Calculated properties

According to Boltzmann equation in PET-MAD, on a structure that the potential relaxed and DFT didn't, tetragonal ordered In0.5Al0.5N (P-4m2) (temperature: 300) has a mean lattice thermal conductivity at 300 K by the Boltzmann equation in a learned potential of 111.78 W/(m K), a lattice thermal conductivity in its best direction at 300 K by the Boltzmann equation in a learned potential of 127.33 W/(m K), a lattice thermal conductivity in its worst direction at 300 K by the Boltzmann equation in a learned potential of 80.68 W/(m K), a ratio of the best direction's lattice thermal conductivity to the worst's at 300 K by the Boltzmann equation in a learned potential of 1.58, a mean lattice thermal conductivity with one isotope of each element at 300 K by the Boltzmann equation in a learned potential of 112.86 W/(m K) and a mean width of the phonons, as a share of their frequency, at 300 K by the Boltzmann equation in a learned potential of 0.30 %.

At the Boltzmann equation in PET-MAD, on a structure that the potential relaxed and DFT didn't level, trigonal Hf2N2S (P-3m1) (temperature: 300) shows a mean lattice thermal conductivity at 300 K by the Boltzmann equation in a learned potential of 12.05 W/(m K), a lattice thermal conductivity in its best direction at 300 K by the Boltzmann equation in a learned potential of 14.06 W/(m K), a lattice thermal conductivity in its worst direction at 300 K by the Boltzmann equation in a learned potential of 8.02 W/(m K), a ratio of the best direction's lattice thermal conductivity to the worst's at 300 K by the Boltzmann equation in a learned potential of 1.75, a mean lattice thermal conductivity with one isotope of each element at 300 K by the Boltzmann equation in a learned potential of 12.17 W/(m K) and a mean width of the phonons, as a share of their frequency, at 300 K by the Boltzmann equation in a learned potential of 1.08 %.

At the Boltzmann equation in PET-MAD, on a structure that the potential relaxed and DFT didn't level, tetragonal CuBSe2 (I-42d) (temperature: 300) shows a mean lattice thermal conductivity at 300 K by the Boltzmann equation in a learned potential of 6.48 W/(m K), a lattice thermal conductivity in its best direction at 300 K by the Boltzmann equation in a learned potential of 6.98 W/(m K), a lattice thermal conductivity in its worst direction at 300 K by the Boltzmann equation in a learned potential of 6.23 W/(m K), a ratio of the best direction's lattice thermal conductivity to the worst's at 300 K by the Boltzmann equation in a learned potential of 1.12, a mean lattice thermal conductivity with one isotope of each element at 300 K by the Boltzmann equation in a learned potential of 6.69 W/(m K) and a mean width of the phonons, as a share of their frequency, at 300 K by the Boltzmann equation in a learned potential of 1.44 %.

At the Boltzmann equation in PET-MAD, on a structure that the potential relaxed and DFT didn't level, trigonal CaVAsO6 (P312) (temperature: 300) shows a mean lattice thermal conductivity at 300 K by the Boltzmann equation in a learned potential of 5.07 W/(m K), a lattice thermal conductivity in its best direction at 300 K by the Boltzmann equation in a learned potential of 5.91 W/(m K), a lattice thermal conductivity in its worst direction at 300 K by the Boltzmann equation in a learned potential of 3.39 W/(m K), a ratio of the best direction's lattice thermal conductivity to the worst's at 300 K by the Boltzmann equation in a learned potential of 1.74, a mean lattice thermal conductivity with one isotope of each element at 300 K by the Boltzmann equation in a learned potential of 5.08 W/(m K) and a mean width of the phonons, as a share of their frequency, at 300 K by the Boltzmann equation in a learned potential of 4.29 %.

At the Boltzmann equation in PET-OMat, on a structure that the potential relaxed and DFT didn't level, BaCaMgWN4 (P21/c) (temperature: 300) shows a mean lattice thermal conductivity at 300 K by the Boltzmann equation in a learned potential of 1.86 W/(m K), a lattice thermal conductivity in its best direction at 300 K by the Boltzmann equation in a learned potential of 2.40 W/(m K), a lattice thermal conductivity in its worst direction at 300 K by the Boltzmann equation in a learned potential of 1.31 W/(m K), a ratio of the best direction's lattice thermal conductivity to the worst's at 300 K by the Boltzmann equation in a learned potential of 1.84, a mean lattice thermal conductivity with one isotope of each element at 300 K by the Boltzmann equation in a learned potential of 1.87 W/(m K) and a mean width of the phonons, as a share of their frequency, at 300 K by the Boltzmann equation in a learned potential of 3.23 %.

According to Boltzmann equation in PET-MAD, on a structure that the potential relaxed and DFT didn't, Al5BO9 (Cmc21) (temperature: 300) has a mean lattice thermal conductivity at 300 K by the Boltzmann equation in a learned potential of 8.89 W/(m K), a lattice thermal conductivity in its best direction at 300 K by the Boltzmann equation in a learned potential of 10.49 W/(m K), a lattice thermal conductivity in its worst direction at 300 K by the Boltzmann equation in a learned potential of 7.28 W/(m K), a ratio of the best direction's lattice thermal conductivity to the worst's at 300 K by the Boltzmann equation in a learned potential of 1.44, a mean lattice thermal conductivity with one isotope of each element at 300 K by the Boltzmann equation in a learned potential of 8.91 W/(m K) and a mean width of the phonons, as a share of their frequency, at 300 K by the Boltzmann equation in a learned potential of 1.16 %. When it is measured, the thermal conductivity is 4.96 W/(m K) (ceramic, 298 K, 99% dense).

At the Boltzmann equation in PET-OMat, on a structure that the potential relaxed and DFT didn't level, monoclinic samarium disulfide (C2/m) (temperature: 300) shows a mean lattice thermal conductivity at 300 K by the Boltzmann equation in a learned potential of 5.71 W/(m K), a lattice thermal conductivity in its best direction at 300 K by the Boltzmann equation in a learned potential of 6.77 W/(m K), a lattice thermal conductivity in its worst direction at 300 K by the Boltzmann equation in a learned potential of 5.16 W/(m K), a ratio of the best direction's lattice thermal conductivity to the worst's at 300 K by the Boltzmann equation in a learned potential of 1.31, a mean lattice thermal conductivity with one isotope of each element at 300 K by the Boltzmann equation in a learned potential of 5.84 W/(m K) and a mean width of the phonons, as a share of their frequency, at 300 K by the Boltzmann equation in a learned potential of 1.74 %.

At the Boltzmann equation in PET-OMat, on a structure that the potential relaxed and DFT didn't level, tetragonal Cu2GeO4 (I41/amd) (temperature: 300) shows a mean lattice thermal conductivity at 300 K by the Boltzmann equation in a learned potential of 13.79 W/(m K), a lattice thermal conductivity in its best direction at 300 K by the Boltzmann equation in a learned potential of 18.96 W/(m K), a lattice thermal conductivity in its worst direction at 300 K by the Boltzmann equation in a learned potential of 3.47 W/(m K), a ratio of the best direction's lattice thermal conductivity to the worst's at 300 K by the Boltzmann equation in a learned potential of 5.47, a mean lattice thermal conductivity with one isotope of each element at 300 K by the Boltzmann equation in a learned potential of 14.03 W/(m K) and a mean width of the phonons, as a share of their frequency, at 300 K by the Boltzmann equation in a learned potential of 1.33 %.

At the Boltzmann equation in PET-OMat, on a structure that the potential relaxed and DFT didn't level, monoclinic BiFeGe2O7 (P21/c) (temperature: 300) shows a mean lattice thermal conductivity at 300 K by the Boltzmann equation in a learned potential of 2.08 W/(m K), a lattice thermal conductivity in its best direction at 300 K by the Boltzmann equation in a learned potential of 2.69 W/(m K), a lattice thermal conductivity in its worst direction at 300 K by the Boltzmann equation in a learned potential of 1.28 W/(m K), a ratio of the best direction's lattice thermal conductivity to the worst's at 300 K by the Boltzmann equation in a learned potential of 2.11, a mean lattice thermal conductivity with one isotope of each element at 300 K by the Boltzmann equation in a learned potential of 2.09 W/(m K) and a mean width of the phonons, as a share of their frequency, at 300 K by the Boltzmann equation in a learned potential of 2.58 %.

According to Boltzmann equation in PET-MAD, on a structure that the potential relaxed and DFT didn't, monoclinic Tl2AgAl3Si3O12 (Cc) (temperature: 300) has a mean lattice thermal conductivity at 300 K by the Boltzmann equation in a learned potential of 1.04 W/(m K), a lattice thermal conductivity in its best direction at 300 K by the Boltzmann equation in a learned potential of 1.16 W/(m K), a lattice thermal conductivity in its worst direction at 300 K by the Boltzmann equation in a learned potential of 0.98 W/(m K), a ratio of the best direction's lattice thermal conductivity to the worst's at 300 K by the Boltzmann equation in a learned potential of 1.19, a mean lattice thermal conductivity with one isotope of each element at 300 K by the Boltzmann equation in a learned potential of 1.05 W/(m K) and a mean width of the phonons, as a share of their frequency, at 300 K by the Boltzmann equation in a learned potential of 4.36 %.

At the Boltzmann equation in PET-MAD, on a structure that the potential relaxed and DFT didn't level, trigonal HgAs2O6 (P-31m) (temperature: 300) shows a mean lattice thermal conductivity at 300 K by the Boltzmann equation in a learned potential of 8.18 W/(m K), a lattice thermal conductivity in its best direction at 300 K by the Boltzmann equation in a learned potential of 10.52 W/(m K), a lattice thermal conductivity in its worst direction at 300 K by the Boltzmann equation in a learned potential of 3.50 W/(m K), a ratio of the best direction's lattice thermal conductivity to the worst's at 300 K by the Boltzmann equation in a learned potential of 3.00, a mean lattice thermal conductivity with one isotope of each element at 300 K by the Boltzmann equation in a learned potential of 8.21 W/(m K) and a mean width of the phonons, as a share of their frequency, at 300 K by the Boltzmann equation in a learned potential of 1.12 %.

According to Boltzmann equation in PET-OMat, on a structure that the potential relaxed and DFT didn't, Fe2O3 (Imm2) (temperature: 300) (remark: without scattering by spins) has a mean lattice thermal conductivity at 300 K by the Boltzmann equation in a learned potential of 4.38 W/(m K), a lattice thermal conductivity in its best direction at 300 K by the Boltzmann equation in a learned potential of 5.36 W/(m K), a lattice thermal conductivity in its worst direction at 300 K by the Boltzmann equation in a learned potential of 3.81 W/(m K), a ratio of the best direction's lattice thermal conductivity to the worst's at 300 K by the Boltzmann equation in a learned potential of 1.41, a mean lattice thermal conductivity with one isotope of each element at 300 K by the Boltzmann equation in a learned potential of 4.39 W/(m K) and a lattice thermal conductivity along a at 300 K by the Boltzmann equation in a learned potential of 5.36 W/(m K). When Fe2O3 (R-3c) is measured, the thermal conductivity is 15 W/(m K) (298 K). When Fe2O3 (hematite, R-3c) is measured, the thermal conductivity is 14.7 W/(m K) (in the basal plane, 298 K).

According to Boltzmann equation in PET-MAD, on a structure that the potential relaxed and DFT didn't, hexagonal tungsten sulfide selenide (P-6m2) (temperature: 300) has a mean lattice thermal conductivity at 300 K by the Boltzmann equation in a learned potential of 60.28 W/(m K), a mean lattice thermal conductivity with one isotope of each element at 300 K by the Boltzmann equation in a learned potential of 71.10 W/(m K), a mean width of the phonons, as a share of their frequency, at 300 K by the Boltzmann equation in a learned potential of 0.27 %, a share of the lattice thermal conductivity that is tunnelling between modes at 300 K by the Boltzmann equation in a learned potential of 0.04 %, a share of the heat-carrying phonons' scattering that is by four-phonon collisions at 300 K by the Boltzmann equation in a learned potential of 6.0 % and a free path beyond which half of the heat is carried at 300 K by the Boltzmann equation in a learned potential of 206.8 nm.

At the Boltzmann equation in PET-MAD, on a structure that the potential relaxed and DFT didn't level, trigonal Mg3Ta6O11 (P-3m1) (temperature: 300) shows a mean lattice thermal conductivity at 300 K by the Boltzmann equation in a learned potential of 10.92 W/(m K), a lattice thermal conductivity in its best direction at 300 K by the Boltzmann equation in a learned potential of 11.64 W/(m K), a lattice thermal conductivity in its worst direction at 300 K by the Boltzmann equation in a learned potential of 9.48 W/(m K), a ratio of the best direction's lattice thermal conductivity to the worst's at 300 K by the Boltzmann equation in a learned potential of 1.23, a mean lattice thermal conductivity with one isotope of each element at 300 K by the Boltzmann equation in a learned potential of 11.09 W/(m K) and a mean width of the phonons, as a share of their frequency, at 300 K by the Boltzmann equation in a learned potential of 0.87 %.

According to Boltzmann equation in PET-OMat, on a structure that the potential relaxed and DFT didn't, rhombohedral chromium(III) borate (R-3c) (temperature: 300) has a mean lattice thermal conductivity at 300 K by the Boltzmann equation in a learned potential of 49.17 W/(m K), a lattice thermal conductivity in its best direction at 300 K by the Boltzmann equation in a learned potential of 49.57 W/(m K), a lattice thermal conductivity in its worst direction at 300 K by the Boltzmann equation in a learned potential of 48.39 W/(m K), a ratio of the best direction's lattice thermal conductivity to the worst's at 300 K by the Boltzmann equation in a learned potential of 1.02, a mean lattice thermal conductivity with one isotope of each element at 300 K by the Boltzmann equation in a learned potential of 50.26 W/(m K) and a mean width of the phonons, as a share of their frequency, at 300 K by the Boltzmann equation in a learned potential of 0.51 %.

At the Boltzmann equation in PET-MAD, on a structure that the potential relaxed and DFT didn't level, tetragonal SrPt2S3 (P-4m2) (temperature: 300) shows a mean lattice thermal conductivity at 300 K by the Boltzmann equation in a learned potential of 6.76 W/(m K), a lattice thermal conductivity in its best direction at 300 K by the Boltzmann equation in a learned potential of 8.34 W/(m K), a lattice thermal conductivity in its worst direction at 300 K by the Boltzmann equation in a learned potential of 3.61 W/(m K), a ratio of the best direction's lattice thermal conductivity to the worst's at 300 K by the Boltzmann equation in a learned potential of 2.31, a mean lattice thermal conductivity with one isotope of each element at 300 K by the Boltzmann equation in a learned potential of 6.81 W/(m K) and a mean width of the phonons, as a share of their frequency, at 300 K by the Boltzmann equation in a learned potential of 1.37 %.